r²SCAN run on TiSi (titanium silicide) in Pnma, no. 62, freestanding 0.5 nm thick membrane with (001) surface orientation, made, [100] transport at 300 K, slab of 8 atomic layers, each face cut at a mixed Si–Ti layer 1.13 Å above the next such layer (remark: not checked against measurements) finished: ballistic-limit G/W (chemical potential shift Δμ = -0.2 eV) = 1.81 G₀/nm, ballistic-limit G/W (chemical potential shift Δμ = -0.1 eV) = 2.24 G₀/nm, ballistic-limit G/W (chemical potential shift Δμ = +0.1 eV) = 2.81 G₀/nm, ballistic-limit G/W (chemical potential shift Δμ = +0.2 eV) = 2.89 G₀/nm
harmonic transition-state theory on optB88-vdW//rev-vdW-DF2 run on the reaction CCHCHCC* → CCHCHC* + C* on Ru(0001) (remark: the same calculation in rev-vdW-DF2 missed its lab check on barriers) finished: decadic logarithm of the forward rate coefficient in s⁻¹ at 200 °C = 1.1, decadic logarithm of the forward rate coefficient in s⁻¹ at 300 °C = 3.2, decadic logarithm of the forward rate coefficient in s⁻¹ at 400 °C = 4.7, log10 of the backward rate constant in site⁻¹ s⁻¹ at 300 °C and unit coverages = -1.8
r²SCAN run on amorphous 5:1:3 indium-gallium-zinc oxide, Ga atom (neighbours O at 1.82, 1.86 and 1.87 Å; nearest metal Zn at 2.63 Å; 1.84 Å from the defect) with the most spin in its sphere at an O vacancy (charge +1; the missing O was bonded to 2 In, 1 Ga and 1 Zn; nearest metals Ga at 1.8 Å, Zn at 2.0 Å, In at 2.5 Å, In at 3.0 Å and Ga at 3.5 Å) (remark: not checked against measurements; a learned potential made the glass; this method's Ga and In couplings were 30 to 70% too small in two measured radicals; the isotropic part lacks core polarization; this form is never the stable one in HSE06) finished: isotropic component of the ⁶⁹Ga hyperfine coupling tensor = 1294 MHz, gallium-69 principal hyperfine value of least magnitude = 1221 MHz, intermediate-magnitude principal value of the ⁶⁹Ga hyperfine tensor = 1222 MHz, gallium-69 principal hyperfine parameter A of largest magnitude = 1438 MHz
B2GP-PLYP-D3(BJ)//ωB97X-D3(BJ) run on gas-phase ion-pair formation e⁻ + Ag(CNMe) → Ag⁺ + CNMe⁻ (as loosely held pieces) + e⁻, CNMe: methyl isocyanide (remark: not checked against measurements) finished: thermochemical threshold Eth(0 K) = 8.02 eV
RPBE//r2SCAN+rVV10 run on MgO bulk in Fm-3m, etch reaction MgO(s) + 2 HCl(g) + CO(g) → MgCl2(CO)(g) + H2O(g) (remark: only r2SCAN+rVV10 has a lab check's verdict) finished: ΔE_overall per atom removed = 0.27 eV
LAK run on O on C's site in a stack of monoclinic HfO2(001) between TaC(001) electrodes, 4.4 Å inside the electrode from interface 1, at a site bonded to 6 Ta, 7.5×10¹³ per cm² (remark: one site in one model; only its sign was checked against measurements) finished: shift in electron barrier height (positive if the EWF increases) = 0.00 eV
scalar-relativistic MP2 run on isolated neutral Co–Sb diatomic system, different orbitals for different spins, lowest state found (remark: unlike r2SCAN's) finished: number of unpaired electrons (nα − nβ) at r = 1.3 Å = 0.00, number of unpaired electrons (nα − nβ) at r = 1.4 Å = 0.00, number of unpaired electrons (nα − nβ) at r = 1.6 Å = 0.00, number of unpaired electrons (nα − nβ) at r = 1.8 Å = 0.00, number of unpaired electrons (nα − nβ) at r = 2 Å = 4
harmonic transition-state theory on r2SCAN+rVV10//rev-vdW-DF2 run on the reaction SiHF* → SiF* + H* on Ir(111) (remark: the same calculation in rev-vdW-DF2 missed its lab check on barriers; the saddle is mainly another motion than the bond's breaking) finished: decadic logarithm of the forward rate coefficient in s⁻¹ at 200 °C = 12.2, decadic logarithm of the forward rate coefficient in s⁻¹ at 300 °C = 12.2, decadic logarithm of the forward rate coefficient in s⁻¹ at 400 °C = 12.3, log10 of the backward rate constant in site⁻¹ s⁻¹ at 300 °C and unit coverages = 3.3
r2SCAN on HSE06 geometries run on beta-Si3N4 in P63/m, Ge on N's site, charge 0, spin 1/2, on the N site with 3 Si at a mean 1.73 Å, about C3h symmetry, nucleus: N with 3 Si at 1.71 to 1.74 Å, 3.04 Å from the atom with the most spin, mean of 6 alike (remark: this charge is never the stable one; in a test radical the isotropic part was over 25% off the all-electron value) finished: ¹⁴N isotropic hyperfine coupling constant = 5.72 MHz, nitrogen-14 anisotropic hyperfine parameter (A∥ − a)/2 = 0.86 MHz
LAK on r2SCAN geometries run on low-density amorphous InGaZnO4 (5.24 g/cm³), O atom (bonded to 2 In and 2 Zn; 3.40 Å from the defect) at an O vacancy holding one H (charge +1; as H on metal; the missing O was bonded to 1 Ga and 2 Zn; nearest metals Ga at 1.9 Å, Zn at 2.1 Å, Zn at 2.2 Å, Zn at 3.0 Å and Ga at 3.0 Å) (remark: such values missed their lab check; a learned potential made the glass; includes a lasting rearrangement of the glass) finished: electric quadrupole coupling constant C_Q of the O-17 nucleus = -1.35 MHz
PBEsol + dilute-defect thermodynamics with r2SCAN vibrations run on Ni3Si (nickel silicide) in Pm-3m, no. 221, antisite–interstitial pair (Si_Ni + Ni_i), energetically most favorable configuration among those sampled (remark: not checked against measurements; uses lower magnetic states in which it wasn't relaxed) finished: log₁₀ of the thermal-equilibrium defect concentration per lattice site at 400 °C at exact stoichiometry = -27.7, log10 of the equilibrium defect site fraction (per lattice site) at 400 °C, 0.2 at.% Ni excess = -32.0, log10 of the equilibrium defect site fraction (per lattice site) at 400 °C, 0.2 at.% Si excess = -23.4
DFT-LDA run on monoclinic (P21/c) Hf0.5Zr0.5O2 with Gd on 6.25% of the cation sites and F on 3.12% of the anion sites, stress-free, one quasi-random Hf15Zr15Gd2O62F2 cell (remark: not checked against measurements) finished: total energy relative to the ferroelectric orthorhombic phase (Pca21) = -33.7 meV per formula unit